Calculated properties

cubic sodium(110) on top of cubic tantalum(110), lattice match 3 by r2SCAN+rVV10 → work of separation 1.39 J/m², shortest distance across 3.08 Å, contact potential -2.00 eV
cubic ceria(111) on monoclinic Ag2ZnSiS4(010) by r2SCAN+rVV10 with HSE06 band edges → valence offset (film less substrate) -1.63 eV, conduction offset (film less substrate) -1.13 eV
orthorhombic potassium trisulfide (010) on monoclinic tantalum oxynitride (100) by r2SCAN+rVV10 with HSE06 band edges → valence offset (film less substrate) 1.09 eV, conduction offset (film less substrate) 0.384 eV
bilayer with Mo0.25W0.75S2 on top of hafnium disulfide by r2SCAN+rVV10 with HSE06 band edges → electron barrier from the lower sheet into the upper 0.933 eV
orthorhombic germanium difluoride (101) on top of hexagonal gallium nitride (10-10) by r2SCAN+rVV10 → work of separation 1.12 J/m², shortest distance across 1.89 Å, interface dipole 0.0989 eV
P2/c InTaO4(110) on F-43m InP(110) by r2SCAN+rVV10 → work of separation 0.668 J/m², shortest distance across 2.16 Å, interface dipole 0.199 eV
rhombohedral molybdenum disulfide (0001) on cubic lead selenide (111) by r2SCAN+rVV10 with HSE06 band edges → valence offset (film less substrate) -0.919 eV, conduction offset (film less substrate) 0.181 eV
F-43m ZnSe(110) on Pnma SrY2O4(001) by r2SCAN+rVV10 with HSE06 band edges → valence offset (film less substrate) 1.49 eV, conduction offset (film less substrate) -1.47 eV